First-principles data

Formula, Symmetry, System, Method, Remark, Result
PtSeS, P3m1, -, HSE06+D3(BJ), doubtful: it includes the strain energy of another functional's geometry, energy of mixing from PtSe2 and PtS2 in the P-3m1 structure 12.37 meV/atom
Cu2InSn, Pmc2_1, -, GAM, doubtful: it relaxed to a cell whose proportions differ from the given one's by over 8%, volume 18.7 Å³ per atom
Ge2Si5C, P3m1, "neutral carbon on the silicon site (site 4 of 5), 32-atom cell", r²SCAN, -, density of states within about 0.4 eV of the Fermi level 0.075 states/eV per atom
NiHfAs2, P4/nmm, "(100) surface, 5.7 Å film", GGA-PBEsol, -, surface energy 1.48 J/m²